[HSE] substitutional fluorine impurity (F_O) in an amorphous oxide of In and Ga in the atomic ratio 3:1, site-averaged (n = 4), defect anion environment 2 In + 1 Ga, EF at the conduction band minimum, reference states ½F2 and ½O2 (remark: a learned potential made the glass; not checked against measurements; some sites trap no further electrons): energy of formation for charge state +1 = -1.09 eV
[HSE] near-interface H interstitial in HfO2/Si(001), 0.1 Å into the amorphous HfO2 from interface 2, the lower (001) face of Si against HfO2, bonded to 1 O at charge +1, bonded to 1 H at charge -1, Fermi level at the VBM of Si, against H2 molecules (remark: one site in one model; its rebonding leaves an atom further out short of a bond; not checked against measurements): formation energy for a defect charge of 0 = 0.84 eV
[r²SCAN] interstitial O near the interface of SiO2 on the polar faces of GaN, 5.1 Å into the GaN from interface 2, the N face, (000-1), of GaN against SiO2, bonded to 4 Ga at charge +2, bonded to 3 Ga at charge -2, Fermi level at the VBM of GaN, against O2 molecules (remark: one site in one model; not checked against measurements): formation energy for a defect charge of 0 = 1.58 eV, formation energy for a defect charge of -1 = 4.28 eV, formation energy for a defect charge of -2 = 5.95 eV
[optB88-vdW//rev-vdW-DF2] Al(acac)Cl adsorbed on Al/Ru-terminated RuAl(110), acac: acetylacetonate (remark: the same calculation in rev-vdW-DF2 missed its lab check): ΔEf (vs. Al(s), CH4(g), H2O(g), HCl(g), H2(g)) = -0.11 eV
[rev-vdW-DF2] CH2OH adsorbed on Ru(10-15) precovered with 1.8 (EtCp) per nm², 1.69 nm² cell (remark: this method missed its lab check on clean surfaces): formation energy taking CH4(g), H2O(g) and H2(g) as reference states = 0.66 eV
[r²SCAN] In on Hf's site near the interface of amorphous HfO2 on amorphous In3GaZn2O8, 1.2 Å into the amorphous HfO2 from interface 1, at a site bonded to 6 O, Fermi level at the VBM of amorphous In3GaZn2O8, against tetragonal In and hcp Hf (remark: one site in one model; not checked against measurements): formation energy for a defect charge of -1 = 6.93 eV
[optB88-vdW//rev-vdW-DF2] Ni(CH2CHCH) surface species on a Ni2Al3(10-11) slab with aluminum termination (remark: the same calculation in rev-vdW-DF2 missed its lab check): formation energy, ΔE_form, using solid Ni, CH4 gas and H2 gas as references = 1.81 eV
[rev-vdW-DF2] SiH2CH3 on Mo3Si(110) with Si termination and an I precoverage of 5.9 per nm², supercell area of 1.35 nm² (remark: this method missed its lab check on clean surfaces): formation energy taking CH4(g), SiH4(g) and H2(g) as reference states = 0.28 eV, ΔE_ads relative to the clean surface (positive = weaker adsorption) = 1.36 eV
[RPBE//rev-vdW-DF2] CH3CHOH on Mo(110) with 2.7 preadsorbed CH2CHCH2 per nm², supercell area of 1.12 nm² (remark: the same calculation in rev-vdW-DF2 missed its lab check on clean surfaces): formation energy taking CH4(g), H2O(g) and H2(g) as reference states = 2.70 eV, ΔE_ads relative to the clean surface (positive = weaker adsorption) = 0.56 eV
[HSE] interstitial H near the interface of Si3N4 on the polar faces of Al0.25Ga0.75N, 0.1 Å into the amorphous Si3N4 from interface 2, the N face, (000-1), of Al0.25Ga0.75N against Si3N4, bonded to 1 N at charge +1, bonded to 1 Si at charge -1, Fermi level at the VBM of Al0.25Ga0.75N, against H2 molecules (remark: one site in one model; includes a wider rearrangement of the stack; its depth differs with its charge; not checked against measurements): formation energy for a defect charge of -1 = 3.40 eV
[r²SCAN+rVV10//rev-vdW-DF2] Pt(CH3)(CO)2 adsorbed on Pt(111) (remark: the same calculation in rev-vdW-DF2 missed its lab check; a ligand is bound by another atom than usual): energy of formation from Pt(s), CH4(g), H2O(g) and H2(g) = 3.24 eV
[HSE] Cl interstitial in 10:1:1 (In:Ga:Zn) amorphous In-Ga-Zn oxide, where at net charge -1 it sits as a chloride ion forming 2.64 Å, 2.72 Å and 2.94 Å Cl–In bonds, electron chemical potential at the CBM, referred to (1/2)Cl2 (remark: a learned potential made the glass; not checked against measurements; one site in one model; includes a lasting rearrangement of the glass): energy of formation for charge state -1 = -0.66 eV